Ga5Pt2Sc5 [C2/m] by r²SCAN -> ħω_p (intraband, unscreened) 2.59 eV, unscreened plasma energy (minimum over polarisation directions) 2.28 eV, lowest plasmon energy ħω_pl 14.30 eV, solar absorptance of an opaque sample 45 %, visible transmittance T_vis at a film thickness of 10 nm 23 %, hyperbolic bandwidth 0.00 eV
CuIr5Ti6 [Cmmm] by r²SCAN -> ħω_p (intraband, unscreened) 4.19 eV, unscreened plasma energy (minimum over polarisation directions) 3.68 eV, lowest plasmon energy ħω_pl 13.61 eV, solar absorptance of an opaque sample 43 %, visible transmittance T_vis at a film thickness of 10 nm 21 %, hyperbolic bandwidth 0.00 eV
ZrTiSi2 [Pmn21] by r²SCAN -> ħω_p (intraband, unscreened) 2.58 eV, lowest plasmon energy ħω_pl 18.45 eV, solar absorptance of an opaque sample 46 %, visible transmittance T_vis at a film thickness of 10 nm 26 %, hyperbolic bandwidth 0.00 eV, interband ε_2 averaged over 800–2500 nm 40
InAuRh2 [P4/mmm] by r²SCAN -> ħω_p (intraband, unscreened) 4.58 eV, −ε′/ε″ (633 nm) 0.22, solar absorptance of an opaque sample 39 %, visible transmittance T_vis at a film thickness of 10 nm 24 %, hyperbolic bandwidth 0.00 eV, interband ε_2 averaged over 800–2500 nm 35
GaLu3Se2 [Immm] by r²SCAN -> ħω_p (intraband, unscreened) 2.95 eV, unscreened plasma energy (minimum over polarisation directions) 2.46 eV, lowest plasmon energy ħω_pl 16.32 eV, solar absorptance of an opaque sample 57 %, visible transmittance T_vis at a film thickness of 10 nm 42 %, hyperbolic bandwidth 0.00 eV
IrNdGe [Pnma] by r²SCAN -> ħω_p (intraband, unscreened) 3.69 eV, unscreened plasma energy (minimum over polarisation directions) 3.20 eV, lowest plasmon energy ħω_pl 15.80 eV, solar absorptance of an opaque sample 44 %, visible transmittance T_vis at a film thickness of 10 nm 32 %, hyperbolic bandwidth 0.00 eV
Y3ZnN [Pm-3m] by r²SCAN -> ħω_p (intraband, unscreened) 1.72 eV, lowest plasmon energy ħω_pl 8.55 eV, solar absorptance of an opaque sample 55 %, visible transmittance T_vis at a film thickness of 10 nm 21 %, interband ε_2 averaged over 800–2500 nm 16
Sm9Sb5O5 [P4/n] by r²SCAN -> ħω_p (intraband, unscreened) 2.19 eV, unscreened plasma energy (minimum over polarisation directions) 1.07 eV, lowest plasmon energy ħω_pl 1.02 eV, width of the transparent region above the plasmon frequency 0.00 eV, solar absorptance of an opaque sample 66 %, visible transmittance T_vis at a film thickness of 10 nm 41 %